{"compound": "pristine Ru(0001) compared to a-HfO2 with a surface OH density of 6.7 per nm²", "system": "initial uptake of (cyclopentadienyl)tris(dimethylamido)hafnium after the inhibitor acetylacetone (enol) (100 Pa; a layer with a one-molecule gap in each cell wherever it stays), gas-phase precursor at a pressure of 10 Pa", "method": "transition-state theory on optB88-vdW//r2SCAN+rVV10 (no better than guessing on published processes)", "remark": "r2SCAN+rVV10 missed its lab check on sticking probabilities; first steps on ideal surfaces, not a film's selectivity; one patch of a glass that a learned potential made; this approach missed its lab check on selectivity; uptake on HfO2 is rough", "orders of magnitude by which uptake on Ru(0001) is faster than on HfO2 at 150 °C": 14.2, "orders of magnitude by which uptake on Ru(0001) is faster than on HfO2 at 250 °C": 12.6, "orders of magnitude by which uptake on Ru(0001) is faster than on HfO2 at 350 °C": 10.3}
{"compound": "amorphous In-Ga-Zn-O (In:Ga:Zn = 10:1:1)", "system": "In atom (bonded to 6 O at 2.12 to 2.30 Å), defect-free, melt-quenched sample 3", "method": "r2SCAN with semicore states", "remark": "such values missed their lab check, which had only other elements; a learned potential made the glass", "¹¹⁵In quadrupole coupling C_Q (eQV_zz/h) [MHz]": -150}
{"compound": "single gas-phase pair of neutral He and Ne atoms", "system": "lowest-energy state found, with respect to the isolated atoms", "method": "scalar-relativistic CCSD(T)", "remark": "the same calculation in r2SCAN missed its lab check on noble gases' repulsion below 80 eV", "pair interaction energy at an interatomic distance of 2 Å [eV]": 0.123, "pair interaction energy at an interatomic distance of 2.2 Å [eV]": 0.045, "pair interaction energy at an interatomic distance of 2.4 Å [eV]": 0.015}
{"compound": "monoclinic hafnium dioxide", "system": "lithium replacing hafnium (LiHf), charge -1, atom: Hf with 6 O at 2.04 to 2.20 Å, 3.7 Å from the defect", "method": "r2SCAN ΔSCF", "remark": "such values missed their lab check, which had only other elements; the frozen core may make Hf's shifts 10 to 20% too large", "Hf 4f core-level shift relative to the perfect crystal [eV]": -0.08, "Hf 4f initial-state CLS vs. defect-free bulk [eV]": -0.08, "final-state term of the Hf 4f CLS (referenced to the defect-free bulk) [eV]": 0.00}
{"compound": "bare W(110) surface", "system": "reaction MoCl5 → MoCl5* (between the inhibitors) at a full inhibitor layer of hexanethiol (bound by HexSH → C6H13S* + ½ H2; 6.1 per nm²), less one molecule per cell,, A = 1.48 nm², P = 10 Pa", "method": "transition-state theory on rev-vdW-DF2//r2SCAN+rVV10", "remark": "not checked against measurements; each molecule is taken to wait as the bound ion; from a constrained structure, not a true saddle; the inhibitors move aside, over an unknown barrier; the reference layer relaxed to a lower form; the top may be a constrained point on the way into the layer; with estimated vibrations", "decadic logarithm of the reverse reaction rate constant, k in s⁻¹, at 400 °C": -12.2, "log10 of the reaction probability per impingement at T = 400 °C": -5.9}
{"compound": "NiCl2* + Al* → NiCl* + AlCl* on NiAl(110) (mixed Al/Ni termination)", "method": "harmonic transition-state theory on r2SCAN+rVV10//rev-vdW-DF2", "remark": "the same calculation in rev-vdW-DF2 missed its lab check on barriers; a lower minimum than the products' lies just after the saddle", "log10 of the backward rate constant in site⁻¹ s⁻¹ at 300 °C and unit coverages": 2.5}
{"compound": "a-SiO2 with OH coverage of 4.1 nm⁻²", "system": "Si atom (in C4H10OSi; bonded to O and C, and to 2 O of the surface) of the adsorbed product of the step O-H* + O-Si(nPr)(OMe)2* → (O)2Si(nPr)(OMe)* + MeOH (earlier: Si(nPr)(OMe)3 binds at O-H and loses OMe as MeOH), at a coverage of 0.69/nm²", "method": "r2SCAN+rVV10", "remark": "one small patch, and a learned potential made the glass; the surface is metastable, as it has a lower form; the product may have lower forms", "bond length d(Si-O) [angstrom]": 1.63, "bond length d(Si-C) [angstrom]": 1.84, "d_min(Si_ads–O_surf) [angstrom]": 1.63, "max. Si-O bond length (adsorbate-substrate) [angstrom]": 1.67, "z coordinate relative to the highest non-hydrogen atom of the slab without adsorbate [angstrom]": 0.5}
{"compound": "a free-standing (010) film of 10 cation layers cut from β (C2/m) Ga2O3", "system": "indexed on a 12.2 × 3.0 × 5.8 Å cell, at +2% biaxial strain, bare", "method": "PBEsol on r2SCAN+rVV10 geometries", "remark": "not checked against measurements", "surface energy (mean of both faces, relative to the equally strained crystal) [J m-2]": 1.33, "energy relative to the bulk β (C2/m) phase without strain [meV per cation]": 319.4, "energy of the equally strained crystal that it was cut from relative to the bulk β (C2/m) phase without strain [meV per cation]": 19.9, "absolute electrostatic potential energy difference between the vacuum regions on either side of the slab [eV]": 0.00}
{"compound": "InGaZnO4 in a low-density amorphous state at 4.75 g/cm³", "system": "Ga atom (neighbours O at 1.86, 1.89, 1.92, 1.97 and 2.05 Å; nearest metal Ga at 2.75 Å; 4.2 Å from the defect) at interstitial H (charge 0; as H on metal; nearest metals Zn at 1.6 Å, Ga at 3.5 Å, Ga at 4.1 Å, Ga at 4.2 Å and In at 4.4 Å)", "method": "LAK on r2SCAN geometries", "remark": "a learned potential made the glass; this form is never the stable one in HSE06", "local s spin magnetization inside the PAW sphere [electrons]": -0.002, "p component of the local spin magnetization in the PAW sphere [electrons]": -0.002, "d spin density integrated over the atom's PAW sphere [electrons]": 0.000}
{"compound": "Ni3CdN", "space_group": "Pm-3m", "system": "r2SCAN structure", "method": "r2SCAN + Boltzmann transport with a constant mean free path", "remark": "not checked against measurements", "[ρ(B) − ρ(0)]/ρ(0) (orbital, B ⊥ J, mean of three axes, Bλ = 100 T nm) [%]": 1.0, "[ρ(B) − ρ(0)]/ρ(0) (orbital, B ⊥ J, mean of three axes, Bλ = 1000 T nm) [%]": 28, "relative resistivity change from orbital motion in a longitudinal magnetic field, averaged over three axes at Bℓ = 100 T nm [%]": 0.40, "relative resistivity change from orbital motion in a longitudinal magnetic field, averaged over three axes at Bℓ = 1000 T nm [%]": 6.7}
{"compound": "aqueous conversion of [Fe(C3H5NO2S)(H2O)3]⁺ (octahedral, sextet, ligand bound by 1 amine N, 1 carboxyl O and 1 thiol S) to [Fe(C3H5NO2S)(H2O)4]⁺ (octahedral, sextet, ligand bound by 1 amine N and 1 thiol S)", "system": "balanced by liquid water; ligand, in any protonation state: L-cysteinate", "method": "ωB97M-V/SMD//B3LYP-D4 with no outer waters", "remark": "not checked against measurements; a ligand is largely a radical, so the oxidation state is only formal", "ΔG⦵ at 25 °C [kJ/mol]": 26.3}
{"compound": "atomic O adsorbed on Ir(111) precovered with 1.2 (MeCp) per nm²", "system": "1.61 nm² surface supercell", "method": "RPBE//rev-vdW-DF2", "remark": "the same calculation in rev-vdW-DF2 missed its lab check on clean surfaces; the clean surface's cell may differ in width", "change in adsorption energy relative to the clean surface (positive = weaker binding) [eV]": 0.04}
{"compound": "amorphous In-Ga-Zn-O (In:Ga:Zn = 1:2:1)", "system": "O atom (neighbours Ga at 1.87 Å (which has 4 O), In at 2.05 Å (4 O), In at 2.22 Å (6 O); 2.31 Å from the defect) at an O vacancy holding one H (charge +1; as H on metal; the missing O was bonded to 3 In and 1 Ga; nearest metals In at 1.9 Å, In at 2.5 Å, In at 2.6 Å, Ga at 2.7 Å and Zn at 3.0 Å)", "method": "LAK ΔSCF on r2SCAN geometries", "remark": "not checked against measurements; a learned potential made the glass; includes a lasting rearrangement of the glass; without the cell's charged background, about 0.2 eV higher per unit of positive charge", "O 1s chemical shift in binding energy, referenced to the average of all O sites in the defect-free film [eV]": 0.25}
{"compound": "surface reaction Ir(C2H4)2_ads → Ir(C2H4)_ads + C2H4_ads at the Al/Ir-terminated (110) surface of IrAl", "method": "rev-vdW-DF2", "stretched Ir-C bond length in the TS geometry (bond breaking) [angstrom]": 2.38, "modulus of the imaginary harmonic frequency of the transition structure on a rigid slab [1/cm]": 211, "q_Bader(ads) at the TS [e]": -0.96, "zero-point energy correction to the forward activation energy [eV]": -0.07}
{"compound": "shorted capacitor of monoclinic (P21/c) ZrO2 (001) between Ti-ended TiN(111) electrodes", "system": "8 cation planes thick, clamped to the polar phase's lattice, twofold axis a along the polar phase's long axis, rock-salt TiN strained to fit the film, abrupt single-domain model, at the narrower of its two interfaces", "method": "r2SCAN+rVV10", "remark": "not checked against measurements; the film reconstructed here", "density of atomic contacts across the interface between film-side O and electrode-side Ti [per nm²]": 22.5, "d_min(O_film–Ti_electrode) [angstrom]": 2.02, "mean contact distance between the film's oxygen and the electrode's titanium atoms [angstrom]": 2.16, "density of atomic contacts across the interface between film-side Zr and electrode-side Ti [per nm²]": 23.8, "d_min(Zr_film–Ti_electrode) [angstrom]": 2.87, "mean contact distance between the film's zirconium and the electrode's titanium atoms [angstrom]": 3.28}
{"compound": "SnF4(001)", "system": "ligand transfer F* + SiCl2(CH3)2 → Cl* + SiFCl(CH3)2, which hands Cl to a top Sn atom (originally bonded to 6 F), 1.65 nm² cell", "method": "RPBE//r2SCAN+rVV10", "remark": "not checked against measurements", "binding energy of the reactant on the surface before reaction (negative if bound) [eV]": 0.27, "energy change of reaction, separated reactants to products after desorption [eV]": -0.62, "energy of reaction from the isolated reactants to the adsorbed products, without desorption [eV]": -0.37, "energy change on desorption of the gaseous product [eV]": -0.25}
{"compound": "ordered Hf0.5Zr0.5O2", "space_group": "No. 7", "system": "oxygen–oxygen complex (O(i)–O(i)), polar orthorhombic polymorph, Hf/Zr ordered in alternate (001) layers, net charge +2, O sites with coordination shells [2 × Hf at 2.04–2.13 Å + 1 × Zr at 2.17 Å] and [2 × Zr at 2.04–2.16 Å + 1 × Hf at 2.13 Å]", "method": "DFT-r2SCAN", "Bader partial charge q on one oxygen atom lying 2.5 Å from the defect center [e]": -1.34, "O QTAIM charge (single atom, 2.7 Å from the defect centre, lower-valued of 2 site types there) [e]": -1.30, "net Bader charge of one oxygen atom located 2.7 Å from the center of the defect, for the higher-valued of 2 kinds of site there [e]": -0.73, "Bader partial charge q on one oxygen atom lying 2.9 Å from the defect center [e]": -0.76, "Bader partial charge q on one oxygen atom lying 3.0 Å from the defect center [e]": -1.32, "O QTAIM charge (single atom, 3.1 Å from the defect centre, lower-valued of 2 site types there) [e]": -1.29}
{"compound": "NbSi2", "space_group": "P6222", "system": "0.2 at.% excess Nb", "method": "r2SCAN + transition-state theory with r2SCAN vibrations", "remark": "this method missed its lab check on diffusion in compounds; a lower path may exist", "Arrhenius activation energy of the c-axis mass-transport diffusion coefficient of Si (not the tracer coefficient) at 300 °C [eV]": 1.66, "log10 D_Si (cm²/s) at 100 °C, ∥ c, net transport, not tracer": -26.8, "log10 D_Si (cm²/s) at 300 °C, ∥ c, net transport, not tracer": -18.8, "log10 D_Si (cm²/s) at 400 °C, ∥ c, net transport, not tracer": -16.7, "frequency factor D0 for net transport of silicon along c, as distinct from tracer diffusion [cm²/s]": 6e-05, "activation volume ΔV* of the net-transport diffusion coefficient of Si along c (not the tracer coefficient) [atomic volumes]": 0.26}
{"compound": "Ti(CH3CH(CH3)O) adsorbed on Si-terminated C49-TiSi2(021) (axes a < c < b)", "method": "rev-vdW-DF2", "remark": "this method missed its lab check", "formation energy relative to Ti(s), CH4(g), H2O(g) and H2(g) [eV]": -0.48}
{"compound": "bare Mo(110) surface", "system": "dicarbonyl(methylcyclopentadienyl)(nitrosyl)molybdenum adsorbed on a full inhibitor layer of (dimethylamino)trimethylsilane (bound by SiMe3(NMe2) → SiC5H14N* + ½ H2; 2.0 per nm²), less one molecule per cell,, A = 1.54 nm², P = 10 Pa", "method": "transition-state theory on rev-vdW-DF2//r2SCAN+rVV10", "remark": "not checked against measurements; the adsorbed molecule has taken so much charge that it has all but reacted; with estimated vibrations", "log₁₀ of the equilibrium fractional surface coverage of the undissociated molecule at 250 °C, reactions excluded": 0.0}
{"compound": "single gas-phase pair of neutral H and Mo atoms", "system": "lowest-energy state found, with respect to the isolated atoms", "method": "scalar-relativistic CCSD(T)", "remark": "not checked against measurements", "pair interaction energy at an interatomic distance of 0.7 Å [eV]": 36.77, "pair interaction energy at an interatomic distance of 0.8 Å [eV]": 21.68, "pair interaction energy at an interatomic distance of 0.9 Å [eV]": 12.62, "pair interaction energy at an interatomic distance of 1 Å [eV]": 6.955, "pair interaction energy at an interatomic distance of 1.1 Å [eV]": 3.304, "pair interaction energy at an interatomic distance of 1.2 Å [eV]": 0.934}
{"compound": "SiFI2* on Si-terminated TaSi2(10-12)", "method": "r2SCAN+rVV10//rev-vdW-DF2", "remark": "the same calculation in rev-vdW-DF2 missed its lab check; some starts fell apart, so it may be short-lived", "formation energy referenced to gas-phase HF, SiH4, HI and H2 [eV]": -3.90}
{"compound": "formation of CHCHCH* and C2* from CHCHCHCC* on the Si-terminated (111) face of CoSi2 precoated with silicon at 16.1 at./nm²", "system": "1.12 nm² surface supercell", "method": "r2SCAN+rVV10//rev-vdW-DF2", "remark": "the same calculation in rev-vdW-DF2 missed its lab check on clean surfaces' barriers; the surface itself rearranges; the products may have a lower form, or attract", "reverse activation barrier from the separately adsorbed products [eV]": 0.33}
{"compound": "bare Ru(0001) surface", "system": "reaction Ru(chd)(CO)3 → Ru(chd)(CO)2* + CO* (Ru(chd)(CO)3 = tricarbonyl(1,3-cyclohexadiene)ruthenium) at a full inhibitor layer of aniline (bound by aniline → C6H6N* + ½ H2; 1.9 per nm²), less one molecule per cell,, A = 1.57 nm², P = 10 Pa", "method": "transition-state theory on optB88-vdW//r2SCAN+rVV10", "remark": "not checked against measurements; with estimated vibrations", "Arrhenius Ea of the reaction from the adsorbed state at 250 °C [eV]": 0.09, "log10 of the forward rate constant from the adsorbed state (s⁻¹) at 250 °C": 12.2, "decadic logarithm of the reverse reaction rate constant, k in s⁻¹, at 250 °C": 6.8, "log10 of the reaction probability per impingement at T = 250 °C": 0.0}